First-principles data

rev-vdW-DF2//r2SCAN+rVV10 gives the reaction Ru(EtCp)2 → C14H17Ru* + H* (by C-H scission; Ru(EtCp)2 = bis(ethylcyclopentadienyl)ruthenium) at a full inhibitor layer of butyl(dimethylamino)dimethylsilane (bound by SiMe2(nBu)(NMe2) → SiC8H20N* + ½ H2; 1.3 per nm²), less one molecule per cell, on Cu (111), bare (1.48 nm² cell) (remark: not checked against measurements; an unconfirmed saddle; the inhibitors move aside, over an unknown barrier) an apparent barrier (transition state vs. separated reactants) of 0.78 eV, a reaction barrier from the adsorbed state of 1.73 eV and a change in transition-state energy on inhibition, inhibited minus uninhibited, most favourable site on each surface of 0.44 eV.
rev-vdW-DF2//r2SCAN+rVV10 predicts that the reaction RuEt(CO)2* + H2 → RuH(CO)2* + C2H6 on amorphous HfO2 with 6.7 OH per nm², carrying the product of O-H* + RuCpEt(CO)2 → O-RuEt(CO)2* + CpH (1.19 nm² cell) (remark: not checked against measurements; one patch of a glass that a learned potential made; the precursor's own reaction is doubtful) has an apparent barrier (transition state vs. separated reactants) of 0.50 eV, a max ΔE‡ from a minimum on the path of 0.25 eV, an E(adsorbed products) − E(separated reactants) of -0.54 eV and a ΔE$_r$ for non-interacting reactants going to non-interacting products of -0.62 eV.
optB88-vdW//r2SCAN+rVV10 gives the reaction O-H* + HfCl4 → O-HfCl3* + HCl at a full inhibitor layer of (dimethylamino)trimethylsilane (bound by SiMe3(NMe2) + H* → SiC3H9* + C2H7N; 2.5 per nm²) on (101) surface of α-cristobalite SiO$_2$ with 4.9 single Si-OH groups per nm² (1.63 nm² cell) (remark: not checked against measurements; from a constrained structure, not a true saddle; the true top may be higher) an apparent barrier (transition state vs. separated reactants) of 0.34 eV and a change in transition-state energy on inhibition, inhibited minus uninhibited, most favourable site on each surface of 1.14 eV.
r2SCAN+rVV10 predicts that the reaction [C2H5O]* + Ru(chd)(CO)3 → [C2H5O]Ru(chd)(CO)2* + CO (Ru(chd)(CO)3 = tricarbonyl(1,3-cyclohexadiene)ruthenium) at a full inhibitor layer of ethanol (bound by EtOH → C2H5O* + ½ H2; 6.7 per nm²), less one molecule per cell, on bare TiN(100) (1.78 nm² cell) (remark: not checked against measurements; from a constrained structure, not a true saddle) has an apparent barrier (transition state vs. separated reactants) of 2.94 eV and a reaction barrier from the adsorbed state of 3.65 eV.
HSE06-D3(BJ)//r2SCAN+rVV10 gives the reaction [C4H9S]* + MoO2Cl2 → Cl* + [C4H9S]MoO2Cl at a full inhibitor layer of butanethiol (bound by BuSH + OH* → C4H9S* + H2O; 5.7 per nm²), less one molecule per cell, on native oxide of Co metal (wurtzite CoO(0001) model, 5.7 bridging OH groups per nm²) (1.40 nm² cell) (remark: not checked against measurements; from a constrained structure, not a true saddle; its electronic state is in doubt; the top may be a constrained point on the way into the layer) an apparent barrier (transition state vs. separated reactants) of 0.43 eV.
optB88-vdW//r2SCAN+rVV10 predicts that the reaction C4H9S* + H2 → BuSH + H* at a full inhibitor layer of butanethiol (bound by BuSH → C4H9S* + ½ H2; 6.1 per nm²) on bare Co(0001) (1.47 nm² cell) (remark: r2SCAN+rVV10 missed its lab check on layers' densities and losses; a higher saddle may lie on the way; a lower path may exist; the saddle may be that of another motion) has an apparent barrier (transition state vs. separated reactants) of 1.10 eV and a max ΔE‡ from a minimum on the path of 0.67 eV.
rev-vdW-DF2//r2SCAN+rVV10 gives the reaction MoOCl4 → MoOCl3* + Cl* on 1 ML H(fcc)/Ru(0001) (1.01 nm² cell) (remark: r2SCAN+rVV10 missed its lab check on barriers; the saddle may be that of another motion) an apparent barrier (transition state vs. separated reactants) of -0.05 eV.
rev-vdW-DF2//r2SCAN+rVV10 predicts that the reaction HfCp(NMe2)3 → C11H22HfN3* + H* (by C-H scission, on the surface's metal atoms; HfCp(NMe2)3 = (cyclopentadienyl)tris(dimethylamido)hafnium) on bare cubic TaN(100), distorted (1.54 nm² cell) (remark: r2SCAN+rVV10 missed its lab check on barriers; a structure isn't fully relaxed; its electronic state is in doubt; the ideal slab's distortion is peculiar to this cell) has an apparent barrier (transition state vs. separated reactants) of -1.79 eV.
r2SCAN+rVV10 predicts that the reaction MoCl5 → MoCl4* + Cl* at a full inhibitor layer of (dimethylamino)trimethylsilane (bound by SiMe3(NMe2) → SiC3H9* + C2H6N*; 1.2 per nm²), less one molecule per cell, on W(110), with half a layer of O in threefold hollows (2×1) (1.70 nm² cell) (remark: not checked against measurements; from a constrained structure, not a true saddle) has an apparent barrier (transition state vs. separated reactants) of -3.27 eV and a reaction barrier from the adsorbed state of 0.48 eV.
ωB97M-V//r2SCAN+rVV10 predicts that the reaction Ru(tmm)(CO)3 → Ru(tmm)(CO)2* + CO (Ru(tmm)(CO)3 = tricarbonyl(trimethylenemethane)ruthenium) at a full inhibitor layer of aniline (bound by aniline → aniline*; 0.9 per nm²) on amorphous Al2O3 with 7.2 F per nm² (1.11 nm² cell) (remark: not checked against measurements; an unconfirmed saddle; one patch of a glass that a learned potential made; the slab has a lower form) has an apparent barrier (transition state vs. separated reactants) of 1.00 eV, a reaction barrier from the adsorbed state of 1.75 eV and a change in transition-state energy on inhibition, inhibited minus uninhibited, most favourable site on each surface of 0.51 eV.
rev-vdW-DF2//r2SCAN+rVV10 gives the reaction Hf(NMe2)4 → C8H23HfN4* + H* (by C-H scission; Hf(NMe2)4 = tetrakis(dimethylamido)hafnium) at a full inhibitor layer of butanethiol (bound by BuSH → C4H9S* + H*; 2.5 per nm²) on clean (100) surface of TiC (1.21 nm² cell) (remark: not checked against measurements; an unconfirmed saddle) an apparent barrier (transition state vs. separated reactants) of 0.29 eV, a reaction barrier from the adsorbed state of 1.11 eV and a change in transition-state energy on inhibition, inhibited minus uninhibited, most favourable site on each surface of 1.51 eV.
ωB97M-V//r2SCAN+rVV10 predicts that the reaction Ru(tmm)(CO)3 → Ru(tmm)(CO)2* + CO (Ru(tmm)(CO)3 = tricarbonyl(trimethylenemethane)ruthenium) at a full inhibitor layer of aniline (bound by aniline + OH* → C6H6N* + H2O; 3.3 per nm²), less one molecule per cell, on hydroxyl-covered hexagonal La$_2$O$_3$(0001) (OH coverage 10.0 nm⁻²) (1.20 nm² cell) (remark: not checked against measurements; the slab has a lower form; the surface has many forms, and lower ones may exist) has an apparent barrier (transition state vs. separated reactants) of 0.81 eV, a reaction barrier from the adsorbed state of 1.73 eV, a change in transition-state energy on inhibition, inhibited minus uninhibited, most favourable site on each surface of 0.02 eV, an E(adsorbed products) − E(separated reactants) of 0.70 eV and a ΔE$_r$ for non-interacting reactants going to non-interacting products of 0.74 eV.